| compound | space group | method | result |
|---|---|---|---|
| ordered LaGe<sub>0.25</sub>Si<sub>0.75</sub> | Cm | r2SCAN | La 5d orbital occupancy per atom 2.2; centre of gravity of the occupied La 5d states with respect to the Fermi energy -1.93 eV; La 4f orbital occupancy per atom 0.1; centre of gravity of the occupied La 4f states with respect to the Fermi energy -1.54 eV; Ge 4s orbital occupancy per atom 1.3; centre of gravity of the occupied Ge 4s states with respect to the Fermi energy -8.45 eV |
| ordered Hf<sub>0.5</sub>Zr<sub>0.5</sub>GeSb | P4mm | r2SCAN | cell volume per atom 20.9 A^3/atom |